rVV10 gives C2N2Se (Pbca) (remark: doubtful: the result may have an error that comes from the set-up or the analysis) a CBM effective mass of 1.52 mₑ.